First-principles data

Compound  System  Functional  Remark  Largest kinetic energy acquired by a recoiling Ti atom of the target [eV]  Largest kinetic energy acquired by a recoiling N atom of the target [eV]
(100) face of TiN with no adsorbed species  one impact of a neutral 25 eV H atom, perpendicular impact, aimed 1.08 Å laterally from a surface N at the very top and 1.12 Å from a Ti atom 0.2 Å beneath the top, 0 K slab  r2SCAN molecular dynamics  the total energy wasn't well conserved; one trajectory, not a mean; leaves out the loss to the electrons, which may be larger  0.93  4.59